Simulation summary

1. Ca2MoO5 (C2), at 3 GPa: HSE06+BSE EB of the lowest-lying direct exciton 1.708 eV, lowest dipole-allowed exciton energy 3.376 eV, n(589 nm) with excitonic effects 2.046
2. Br1 Ca1 N1 Sr1 (P-3m1): SG4 stiffness matrix element C13 26.44 GPa, stiffness matrix element C33 101.6 GPa, stiffness matrix element C44 28.81 GPa, polycrystalline Poisson's ratio ν (Hill average) 0.247, longitudinal acoustic velocity (polycrystalline average) 4.821 km s⁻¹, vt (polycrystal) 2.796 km s⁻¹
3. As2 Be1 Cs4 (R-3m): PBEsol stiffness matrix element C13 5.81 GPa, stiffness matrix element C33 33.21 GPa, stiffness matrix element C44 4.73 GPa, polycrystalline Poisson's ratio ν (Hill average) 0.300, longitudinal acoustic velocity (polycrystalline average) 2.396 km s⁻¹, vt (polycrystal) 1.280 km s⁻¹
4. C2 Ta1 Zr1 (R3m): HSE06 volume 12.1 Å³ per atom
5. Ag1 Cu2 Zn1 (Pm): PET-OMAD-S (machine-learned potential) lowest zone-center optical phonon frequency (negative if imaginary) 87.85 cm⁻¹
6. LiLaSn2O6 (R3): PBEsol effective mass of electrons 0.44 m_e
7. Sb1 Sc2 Se1 (P4/mmm): LDA lowest zone-center optical phonon frequency (negative if imaginary) 70.61 cm⁻¹
8. Cu1 Ir2 Mo1 (I4/mmm): PBEsol volume 13.7 Å³ per atom
9. C3 Si1 Sn1 (R-3m): HSE06 (remark: doubtful: it includes the strain energy of another functional's geometry) formation enthalpy 0.87 eV per atom
10. Ge4 Sc1 Y3 (Cm): r2SCAN crystal density 5.715 g/cm^3, mean nearest-neighbour distance 2.785 Å, unit cell dimension a 8.458 Å, b lattice parameter 7.822 Å, cell length c 5.698 Å, β (conventional cell) 111.8 degrees
11. Fe1 Ir1 Mn1 Sn1 (Pmmm): r2SCAN lowest zone-center optical phonon frequency (negative if imaginary) 100.3 cm⁻¹
12. H6 Pd1 Pt1 (R-3), (10-10) biaxial strain, ε = -0.8%: r2SCAN cell length c 11.43 Å, crystal density 7.554 g/cm^3, mean nearest-neighbour distance 1.680 Å, shortest center-to-vertex distance in the Pd coordination polyhedron 1.719 Å, maximum first-shell bond length around palladium 1.724 Å, lattice strain perpendicular to the (10-10) planes 0.655 %
13. As2 In4 N1 P1 (P3m1): HSE06 ΘD (elastic) 261.3 K
14. Pd2 Ti3 W1 (Cmmm), 3 GPa: EAM (force field) (remark: doubtful: it relaxed to a cell whose proportions differ from the given one's by over 8%) volume 16.6 Å³ per atom
15. Zr2Ni2Ga (Cmmm): LDA average DOS within approximately ±0.2 eV of the Fermi level 0.802 states/eV per atom
16. Cl6 Ga1 In2 Na1 (R-3): PET-MAD-S 1.6 (machine-learned potential) volume 26.1 Å³ per atom
17. Au1 Ni4 (R-3m): MS1 average DOS within approximately ±0.2 eV of the Fermi level 1.052 states/eV per atom, spin polarization near the Fermi level -71.25 %, largest single-site spin moment (m_max) 0.842 μB
18. TiWS2Te2 (P-6m2): rVV10 lowest zone-center optical phonon frequency (negative if imaginary) 29.65 cm⁻¹
19. Cd1 N6 (C2), +2.4% [100] uniaxial strain: r2SCAN maximum first-shell bond length around nitrogen 1.199 Å, mean strain normal to the load axis -0.362 %
20. Mo2AuC (P63/mmc), on the lattice of Nb2AuC: PBEsol electrical resistivity at 300 K 44.8 μΩ cm
21. TaWMoC3 (R3): PBEsol lowest zone-center optical phonon frequency (negative if imaginary) 206.9 cm⁻¹, ρph(300 K) in the ab plane 17.43 μΩ cm, c-axis electron-phonon resistivity at 300 K 22.07 μΩ cm, λep 0.428, electron mean free path λ (300 K) 6.522 nm
22. Au1 Mg3 Zn2 (P4/mmm): LDA (remark: doubtful: it includes the strain energy of another functional's geometry) formation enthalpy -0.26 eV per atom
23. Ba1 F6 Si1 (R-3m): PBEsol lattice thermal conductivity (κxx + κyy + κzz)/3 at 300 K 3.045 W/m-K, lattice thermal conductivity perpendicular to the c axis at 300 K 2.460 W/m-K, lattice thermal conductivity κL along c at 300 K 4.215 W/m-K, directionally averaged lattice thermal conductivity at 300 K without isotope scattering 3.060 W/m-K
24. Pd1 Pt1 Se4 (C2/m), (100) biaxial strain, ε = -1.5%: rVV10 average DOS within approximately ±0.2 eV of the Fermi level 0.372 states/eV per atom, strain energy 4.424 meV atom⁻¹, average of the two in-plane principal stresses (tension taken as positive) -2.204 GPa
25. Hg4 S1 Te4 Zn1 (Cm): r2SCAN maximum zone-centre vibrational frequency of the computational cell 282.7 cm⁻¹
26. Ge1 Na2 Pb1 Se1 Te3 (Cm): PET-MAD-S 1.6 (machine-learned potential) bulk modulus B 22 GPa
27. Be1 Li2 S4 Sn1 (I-4), fixed Li2BeSnSe4 cell: PBEsol+D3 theoretical minimum direct band gap 2.221 eV
28. ordered CdS0.75Se0.25 (I4/mmm), +2% [100] uniaxial strain: PBEsol lowest zone-center optical phonon frequency (negative if imaginary) 37.19 cm⁻¹
29. Ga2 S1 Se1 Te2 Zn1 (P1): r2SCAN average bond length from Te to its 3 closest atoms 2.620 Å
30. Al1 Nb1 O6 Pb2 (Fm-3m): MACE-MPA-0 (machine-learned potential) bulk modulus B 160 GPa
31. Br12 Cs3 Pb4 Rb1 (Pm): r2SCAN-L directionally averaged hole effective mass (harmonic mean) 1.700 m_e
32. K2 O4 Rb1 Re1 (I-4), (001) biaxial strain, ε = -1.6%: PBEsol strain energy 2.137 meV atom⁻¹, average of the two in-plane principal stresses (tension taken as positive) -1.110 GPa